formula & system & functional & remark & result \\
\hline
W(110)/m-HfO$_{2}$(010)/W(110) (+5.6 O/nm²) & W atom (bonded to 10 W at 2.59 to 3.18 Å, 1 Si at 2.68 Å and 1 Hf at 3.34 Å; bonded to the added Si; in the electrode's outer plane) at Si on Hf's site (2.0 Å into the monoclinic HfO2(010) from the electrode's outer plane) in a stack & PBEsol ΔSCF on r2SCAN geometries & atoms' shifts narrowly missed their lab check; one small model of the interface; includes a wider rearrangement of the stack & core-level W 4f7/2 binding energy (from the Fermi level, calibrated to one measured line) 30.70 eV; core-level W 4f binding-energy shift (relative to the mean line inside the electrode without the defect) -0.44 eV; initial-state part of the W 4f shift (relative to the mean line inside the electrode without the defect) -0.34 eV; final-state (screening) part of the W 4f shift (relative to the mean line inside the electrode without the defect) -0.10 eV \\
bare W(110) & surface W atom (bonded to H and 10 W, and to O of the adsorbate; 0.1 Å above the adsorbate-free surface's top heavy atom) beside the adsorbed product of the step H2O → OH* + H* (H2O dissociates at a bond to H), coverage 0.88 per nm² & RPBE ΔSCF on r2SCAN+rVV10 geometries & its lab check passed, but had no case like this; the product may have lower forms & core-level W 4f7/2 binding energy (from the Fermi level, calibrated to one measured line) 31.41 eV; core-level W 4f7/2 binding-energy shift (relative to the substrate's own line) 0.02 eV \\
orthorhombic Hf$_{0.5}$Zr$_{0.5}$O$_{2}$ capacitor with W(001) electrodes and 6.0 excess oxygen atoms per nm² & W atom (bonded to 2 O at 2.08 to 2.11 Å and 8 W at 2.74 to 3.40 Å; 2.4 Å from the defect's centre; in the electrode's outer plane that the polarization points towards) at an O vacancy (2.1 Å into the orthorhombic Hf0.5Zr0.5O2 from the electrode's outer plane that the polarization points towards) in a stack & PBEsol ΔSCF on r2SCAN geometries & atoms' shifts narrowly missed their lab check; one small model of the interface; the stack has a lower, rebuilt form & core-level W 4f7/2 binding energy (from the Fermi level, calibrated to one measured line) 31.45 eV; core-level W 4f binding-energy shift (relative to the mean line inside the electrode without the defect) 0.40 eV; initial-state part of the W 4f shift (relative to the mean line inside the electrode without the defect) 0.65 eV; final-state (screening) part of the W 4f shift (relative to the mean line inside the electrode without the defect) -0.25 eV \\